DFT results

Formula & Space group & Functional & Remark & Bulk modulus [GPa] & expt. \\
\hline
zinc monoselenide & Fm-3m & HSE & - & 79 & ZnSe (F-43m): bulk modulus 59 GPa (polycrystal, 298 K) \\
Pd3Ag2Hg2 & C2/c & PET-MAD-S 1.6 (machine-learned potential) & - & 117 & - \\
Ga4 Pd4 Y3 & Immm & PET-MAD-S 1.6 (machine-learned potential) & - & 101 & - \\
Fe2 Mn1 Ni2 & P4/mmm & MACE-MPA-0 (machine-learned potential) & doubtful: it relaxed to a cell whose proportions differ from the given one's by over 8% & 153 & - \\
VZn2Ga & P4/mmm & PET-OMat-S (machine-learned potential) & - & 113 & - \\
Ag1 Cu3 Ge2 Se8 Zn2 & C2 & PET-OMat-S (machine-learned potential) & - & 57 & - \\
Al5 Co4 Mn1 & P4/mmm & r²SCAN & doubtful & 152 & - \\
Sn3Ge2 & Cm & PET-MAD-S 1.6 (machine-learned potential) & - & 56 & - \\
Al1 Ga1 P1 Sb1 & Pm & vdW-DF2 & - & 48 & - \\
Ta2SnTe6 & C2/m & r2SCAN+rVV10 & - & 31 & - \\
Al4 Ir1 Ni2 Ru1 & R-3m & MACE-MPA-0 (machine-learned potential) & - & 198 & - \\
Cs5CuSb2 & R-3m & MACE-MPA-0+D3(BJ) (machine-learned potential) & - & 15 & - \\